Simulation summary

Formula; Space group; Case; Theory; Remark; Result
alpha-quartz SiO2; P3_221, trigonal; pair made of a H interstitial defect and Si-site B (H(i)–B(Si)), charge -1, spin 1/2, about C1 symmetry, nucleus: O with 2 Si at 1.60 to 1.63 Å, 2.35 Å from the atom with the most spin; DD-PBE0 on HSE06 geometries; this charge is never the stable one; "¹⁷O A_iso -28.1 MHz; b(¹⁷O) in A∥ = a + 2b -3.93 MHz; ¹⁷O NQCC -5.82 MHz; atomic spin population (Voronoi partitioning) 0.022 electrons"
monoclinic HfO2; P2_1/c, monoclinic; pair made of O-site F and O-site C (FO–CO), charge 0, spin 1/2, on the O site with 4 Hf at a mean 2.20 Å and the O site with 3 Hf at a mean 2.08 Å, about C1 symmetry, nucleus: O with 4 Hf at 2.15 to 2.29 Å, 2.57 Å from the atom with the most spin; DD-PBE0 on HSE06 geometries; this charge is never the stable one; "¹⁷O A_iso -27.0 MHz; b(¹⁷O) in A∥ = a + 2b -10.2 MHz; ¹⁷O NQCC -1.01 MHz; atomic spin population (Voronoi partitioning) 0.066 electrons"
alpha-Al2O3; R-3c, rhombohedral; O-site C (CO), charge +3, spin 1/2, about C1 symmetry, nucleus: O with 1 C at 1.41 Å and 3 Al at 1.89 to 2.19 Å, 1.41 Å from the atom with the most spin; r²SCAN on HSE06 geometries; in a test radical the isotropic part was over 25% off the all-electron value; "¹⁷O A_iso -16.9 MHz; b(¹⁷O) in A∥ = a + 2b -14.3 MHz"
monoclinic ZrO2; P2_1/c, monoclinic; Zr-site Ti (TiZr), charge -2, spin 1, about C1 symmetry, nucleus: O with 2 Zr at 1.98 to 2.08 Å and 1 Ti at 2.15 Å, 2.15 Å from the atom with the most spin; PBEsol on HSE06 geometries; -; "¹⁷O A_iso 2.22 MHz; b(¹⁷O) in A∥ = a + 2b -0.47 MHz; ¹⁷O NQCC 0.34 MHz; atomic spin population (Voronoi partitioning) 0.016 electrons"
bixbyite In2O3; Ia-3; S on O's site, charge +3, spin 1/2, about C1 symmetry, nucleus: O with 4 In at 2.20 to 2.26 Å, 2.78 Å from the atom with the most spin; DD-PBE0 on HSE06 geometries; this charge is never the stable one; "¹⁷O A_iso -19.1 MHz; b(¹⁷O) in A∥ = a + 2b -21.4 MHz; ¹⁷O NQCC -1.98 MHz; atomic spin population (Voronoi partitioning) 0.129 electrons"